| crystal | functional | volume [Å³ per atom] |
|---|---|---|
| half-Heusler CaLiP | r2SCAN+rVV10 | 22.6 |